Calculated properties

ωB97M-V/SMD//B3LYP-D4 with no outer waters gives the displacement of 2 H$_2$O from [VO(H$_2$O)$_5$]²⁺(aq) by C$_5$H$_7$O$_2$⁻(aq) to form [VO(C$_5$H$_7$O$_2$)(H$_2$O)$_3$]⁺(aq) (ligand, in any protonation state: acetylacetonate) (remark: this method missed its lab check; the method's mean absolute error on like measurements is 9.3 log units) a log10 of the association constant at 25 °C of 23.1 and a standard free energy of reaction (ΔG°_r, 25 °C) of -131.9 kJ mol⁻¹.
LC-ωPBE-D3(BJ)/SMD//B3LYP-D4 with no outer waters predicts that the aqueous equilibrium [Mn(H2O)6]³⁺ + C2H4O7P2⁴⁻ ⇌ [Mn(C2H5O7P2)(OH)(H2O)3]⁻ + 2 H2O (ligand, in any protonation state: 1-hydroxyethane-1,1-diphosphonate) (remark: the same calculation in ωB97M-V/SMD missed its lab check; the method's mean absolute error on like measurements is 10.4 log units) has a log10 of the association constant at 25 °C of 60.8.
LC-ωPBE-D3(BJ)/SMD//B3LYP-D4 with no outer waters predicts that the complexation equilibrium [Ru(C$_2$O$_4$)(H$_2$O)$_4$](aq) + C$_2$O$_4$²⁻(aq) ⇌ [Ru(C$_2$O$_4$)$_2$(H$_2$O)$_2$]²⁻(aq) + 2 H$_2$O (ligand, in any protonation state: oxalate) (remark: the same calculation in ωB97M-V/SMD missed its lab check; the method's mean absolute error on like measurements is 10.4 log units) has a log10 of the association constant at 25 °C of 10.7.
ωB97M-V/SMD//B3LYP-D4 with 12 explicit outer waters plus a DLPNO-CCSD(T) correction found without them predicts that the complexation equilibrium [Pd(C$_2$O$_4$)(H$_2$O)$_2$](aq) + C$_2$O$_4$²⁻(aq) ⇌ [Pd(C$_2$O$_4$)$_2$]²⁻(aq) + 2 H$_2$O (ligand, in any protonation state: oxalate) (remark: the same calculation in ωB97M-V/SMD missed its lab check; the method's mean absolute error on like measurements is 2.3 log units) has a log10 of the association constant at 25 °C of 5.2.
LC-ωPBE-D3(BJ)/SMD//B3LYP-D4 with no outer waters gives the aqueous equilibrium [Cd(C6H4O2)(H2O)3] + C6H4O2²⁻ ⇌ [Cd(C6H4O2)2(H2O)2]²⁻ + H2O (ligand, in any protonation state: catecholate) (remark: the same calculation in ωB97M-V/SMD missed its lab check; the method's mean absolute error on like measurements is 10.4 log units) a log10 of the association constant at 25 °C of 13.7.
PBE0-D3(BJ)/SMD//B3LYP-D4 with 12 explicit outer waters predicts that the ligand substitution reaction [Rh(H$_2$O)$_6$]³⁺ + C$_6$H$_5$N$_3$ → [Rh(C$_6$H$_5$N$_3$)(H$_2$O)$_5$]³⁺ + H$_2$O in water (ligand, in any protonation state: benzotriazole) (remark: the same calculation in ωB97M-V/SMD missed its lab check; the method's mean absolute error on like measurements is 3.3 log units) has a log10 of the association constant at 25 °C of 8.1.
PBE0-D3(BJ)/SMD//B3LYP-D4 with 12 explicit outer waters gives the displacement of 2 H$_2$O from [Co(H$_2$O)$_6$]²⁺(aq) by C$_5$HF$_6$O$_2$⁻(aq) to form [Co(C$_5$HF$_6$O$_2$)(H$_2$O)$_4$]⁺(aq) (ligand, in any protonation state: hexafluoroacetylacetonate) (remark: the same calculation in ωB97M-V/SMD missed its lab check; the method's mean absolute error on like measurements is 3.3 log units) a log10 of the association constant at 25 °C of 7.6.
ωB97M-V/C-PCM//B3LYP-D4 with no outer waters predicts that the displacement of 2 H$_2$O from aqueous [Co(H$_2$O)$_6$]³⁺ by one C$_5$H$_7$O$_2$⁻ anion to form [Co(C$_5$H$_7$O$_2$)(H$_2$O)$_4$]²⁺ (ligand, in any protonation state: acetylacetonate) (remark: the same calculation in ωB97M-V/SMD missed its lab check) has a log10 of the association constant at 25 °C of 43.2.